Calculated properties

1. orthorhombic Nb6Mo5Rh (No. 71), (001)-oriented surface, 13.5 Å film: PET-OMat-S (machine-learned potential) specific surface energy 2.69 J/m²
2. trigonal Mg3Nb6O11 (No. 164), erbium atom occupying a niobium lattice site, 1 in 12: DFT-HSE06 theoretical E_LUMO − E_HOMO 0.000 eV
3. alpha-NiMoO4 (C2/m), Al substituting for Ni (site 1 of 2), 1 in 4: r2SCAN+rVV10 substitution energy E_sub -3.73 eV
4. rhombohedral Na2LiScCl6 (No. 146), neutral chlorine vacancy (site 1 of 2), 40-atom cell: DFT-r2SCAN average outward movement of the atoms coordinating the defect site 0.090 angstrom, maximum host-atom displacement 0.230 angstrom
5. orthorhombic CaMgB8 (No. 31): vdW-DF2 ΔH_mix relative to MgB4 (Pnma) and CaB4 (Pnma) 25.66 meV/atom
6. tetragonal CaTaIr (No. 129), (100)-oriented surface, 11.1 Å film: BEEF-vdW density of states within about 0.2 eV of the Fermi energy 0.937 states/eV per atom
7. Zr6NO (R-3), neutral Zr vacancy, 32-atom cell, from the pure elements: DFT-r2SCAN defect formation energy 3.48 eV
8. monoclinic LiAuS2 (No. 12): BEEF-vdW volume 19.7 Å^3/atom